Calculated properties

According to TASK, N_O near the a-Al2O3/a-InGaZnO4 interface (0.6 angstroms inside the InGaZnO4 (amorphous) from interface 2) (remark: one site in one model; shallow levels aren't counted; includes a wider rearrangement of the stack; a more oxidized form may be more stable; its depth differs with its charge) has a stable charge with the Fermi level at the VBM of amorphous InGaZnO4 of 5 e and a stable charge with the Fermi level at the CBM of amorphous InGaZnO4 of -1 e. At the HISS level, a vacant O site with NH introduced, near the interface of amorphous SiO2 on amorphous InGaZnO4 (2.2 angstroms inside the InGaZnO4 (amorphous) from interface 1) (remark: one site in one model; shallow levels aren't counted; the passivant doesn't stay bonded at the defect; the defect moves or rebonds away from this site; a nearby site is lower; a lower state of another sort isn't counted; includes a wider rearrangement of the stack; a more oxidized form may be more stable) shows a stable charge with the Fermi level at the VBM of amorphous InGaZnO4 of 6 e and a stable charge with the Fermi level at the CBM of amorphous InGaZnO4 of 0.00 e.